Computed values

Ca2CdIn [P4/mmm] / PET-OMat-S (machine-learned potential) / bulk modulus 32 GPa
Ba2HfO6Zr [P4/mmm] / MS0 / cell volume per atom 15 A^3/atom
CGe2Si2 [Imm2] / PET-OMAD-S (machine-learned potential) / lowest q = 0 optical phonon frequency ν_opt (minus sign if imaginary) 70.10 cm⁻¹
4H-silicon carbide, (10-10) plane strained biaxially by -0.5% / r²SCAN / length of lattice vector c 10.02 angstrom / ρ 3.252 g/cc / ⟨dNN⟩ 1.878 angstrom / shortest bond length from C to its first coordination sphere 1.877 angstrom / maximum distance from C to its first-shell neighbors 1.886 angstrom / ε⊥ (normal to the (10-10) plane) 0.150 % [experiment: unstrained SiC (4-layer polytype, P63mc): density = 3.18 g/cm³ (ceramic, sintered, mixed 4H/6H, powder with 0.38 wt% O); unstrained SiC (4H, P63mc): a = 3.081, c = 10.085 Å]
Cu4K4S3Se [Imm2] / HSE / formation energy per atom -0.8 eV/atom
Bi2O6PdSr [R3] / SevenNet-l3i5 (machine-learned potential) / lowest q = 0 optical phonon frequency ν_opt (minus sign if imaginary) 84.61 cm⁻¹
KO2Tl [R3m] / r²SCAN / formation energy per atom -1.2 eV/atom
Ag2HgS4Si [I-42m] / GGA-PBEsol / Debye temperature derived from elastic moduli 218.5 K
ZrSnPtS6 [P3m1], +1.5% shear strain between [1-100] and [0001] / HSE06+D3(BJ) (remark: without LO-TO splitting) / top zone-centre optical mode 384 cm⁻¹
Br2NNaRb4 [R-3m] / r²SCAN / ρ 3.227 g/cc / ⟨dNN⟩ 3.089 angstrom / a 5.150 angstrom / length of lattice vector c 36.20 angstrom / average distance from the Rb site to the atoms in its nearest-neighbour shell 3.172 angstrom
NiAs-type niobium monosulfide, (10-10) plane strained biaxially by +3% / LAK / calculated band gap Eg 0.0 eV
B4Nb2Sc [Immm] / BEEF-vdW / electronic DOS in a window of about ±0.2 eV centered on the Fermi energy 0.232 states/eV per atom
β-tungsten, [110] axis strained by +1%, remaining dimensions unchanged / HSEsol+SOC / calculated band gap Eg 0.0 eV [experiment: unstrained W (β, Pm-3n): band gap = 0 eV (a metal, no gap)]
MoTa2V3 [R-3m] / GGA-PBEsol / cell volume per atom 15 A^3/atom
Nb2PdS4Se2 [C2/m], -0.5% strain applied along the [010] axis / r²SCAN+D3(BJ) / cell volume per atom 20 A^3/atom
AlH5Rb2 [P4/mmm] / r²SCAN / lowest q = 0 optical phonon frequency ν_opt (minus sign if imaginary) 71.68 cm⁻¹ / average high-frequency dielectric constant 2.815 / direction-averaged n(0) 1.678 / linear birefringence (e-ray index minus o-ray index) 0.102
Ru5PdSi4 [P4/mmm] / GGA-PBEsol / lowest q = 0 optical phonon frequency ν_opt (minus sign if imaginary) 59.78 cm⁻¹ / phonon-limited basal-plane resistivity at room temperature 13.93 micro-ohm cm / phonon-limited resistivity along the c axis at room temperature 79.91 micro-ohm cm / EPC constant λ 0.606 / electronic mean free path at room temperature 8.705 nm
In3GaAlN5 [R3m], +1.5% biaxial strain in the (10-10) plane / GW (G0W0@HSE06) / calculated band gap Eg 1.1 eV
scandium vanadate [C2/m] / r²SCAN+D3(BJ) / formation energy per atom -3.1 eV/atom
CaInLi2 [Fm-3m], keeping the CaAu2In lattice / GGA-PBEsol / EPC constant λ 0.446 / electronic mean free path at room temperature 5.261 nm
PdPt6Ti [P4/mmm], at p = 10 GPa / r²SCAN+SOC / cell volume per atom 15 A^3/atom
PdTeO4 [C2/c] / GGA-PBEsol / Debye temperature derived from elastic moduli 258.8 K
CuAgIn2S4 [I-4] / PET-OMat-S (machine-learned potential) / formation energy per atom -0.5 eV/atom
β-gallium oxide [C2/m], +2% strain applied along the [010] axis / r²SCAN (remark: without LO-TO splitting) / top zone-centre optical mode 756 cm⁻¹ [experiment: unstrained Ga2O3 (β, C2/m): highest zone-centre phonon = 772 cm⁻¹ (298 K, Ag(10), highest Raman-active mode)]